First-principles data

Nb3Sb in Pm-3n by r2SCAN => magnetic moment per atom 0.00 μB/atom